DFT results

Q: What does r2SCAN+rVV10 give for Cu11Sr3 (Immm)?
A: The total magnetic moment per atom is 0.00 μB/atom.

Task: estimate the the study of a defect (r2SCAN, against HSE06's band edges, with one trapped carrier's self-interaction removed) result for a N dopant on an O site in W2InAgO8 (P2/c).
Answer: E_f(defect) at EF = (EV + EC)/2 for the most favorable chemical potentials 3.52 eV

Q: What does r2SCAN+rVV10 give for V3Nb5S20 (Cm)?
A: The volume is 19.2 Å³ per atom.

Q: What does r²SCAN give for CsSCN (Pnma)?
A: The total magnetic moment per atom is 0.00 μB/atom.

Task: estimate the r²SCAN result for Al4Ca (1 0 1) (I4/mmm).
Answer: workfunction 3.25 eV

Q: What does the study of doping limits (r2SCAN, against HSE06's band edges) give for Ca3NCl3 (P21/m)?
A: The E_CBM − E_pin for n-type doping is -0.20 eV and the p-type doping limit above the VBM is 1.63 eV.

Task: estimate the r²SCAN result for Ga4Au6Na (P-6m2).
Answer: total magnetic moment per atom 0.00 μB/atom

Q: What does r²SCAN give for BiHg8 (P-1)?
A: The density ρ is 12.00 g/cm³, the cohesive energy is 0.64 eV per atom and the electronic density of states at the Fermi level N(EF) is 0.32 per eV per atom.